Computed values

The (110) surface of FeNi3P2 (C2/c) (13.5 Å film) was studied in HSE12s, where its calculated energy band gap equals 0.00 eV.